Computed values

According to DFT-r2SCAN, Zr5Ti [Amm2] has a hyperbolic bandwidth of 0.00 eV and a mean imaginary part of the interband dielectric function from 800 to 2500 nm of 48.
At the DFT-r2SCAN level, WPdPt14 [P4/mmm] shows a plasma energy of 4.53 eV, a Fermi velocity v$_{F}$ (rms) of 3.01 ×10⁵ m/s, a product of resistivity and mean free path of 8.22 ×10⁻¹⁶ Ω m², a smallest principal plasma frequency of 4.03 eV, a highest plasma frequency ω$_{p}$ in any direction of 4.77 eV and an electrical resistivity times electron mean free path (ρ·λ) for transport along the best axis of 7.79 ×10⁻¹⁶ Ω m².
According to DFT-r2SCAN, trigonal Ca$_{2}$PdAu$_{3}$In$_{2}$ [P3m1] has a volume per atom of 21.8 Å³/atom.
According to DFT-r2SCAN, tetragonal Au$_{5}$SnSi [P4/mmm] has an interband ε$_{2}$ at 3 eV of 11 and an interband ε$_{2}$ at 5 eV of 5.2.
At the DFT-r2SCAN level, monoclinic Mg$_{3}$Zr$_{2}$TiN$_{6}$ [C2/m] shows an average Bader charge of Mg of 1.72 e, an average Bader charge of Zr of 2.32 e, an average Bader charge of Ti of 2.07 e and an average Bader charge of N of -1.98 e.
At the r2SCAN+rVV10 level, triclinic C$_{14}$H$_{14}$Cl$_{2}$CuN$_{2}$O$_{2}$ [P$\bar{1}$] shows an occupation n_2p per C atom of 2.6, a mean energy of the filled carbon 2p states measured from the valence band edge of -5.55 eV, an occupation n_2p per O atom of 4.6, a mean energy of the filled oxygen 2p states measured from the valence band edge of -4.49 eV, an occupation n_3p per Cl atom of 5.7 and a mean energy of the filled chlorine 3p states measured from the valence band edge of -1.64 eV.
According to DFT-r2SCAN, tetragonal Sr$_{2}$Pd$_{4}$InSb$_{3}$ [P$\bar{4}$m2] has a density of states at the Fermi level of 0.52 per eV per atom.
According to DFT-r2SCAN, trigonal Cs$_{3}$Pb$_{2}$PaO$_{6}$ [P$\bar{3}$m1] has a nearest-neighbour bond length d(Pa–O) of 2.19 angstrom, a nearest-neighbour bond length d(Pb–O) of 2.19 angstrom and a nearest-neighbour bond length d(Cs–O) of 3.17 angstrom.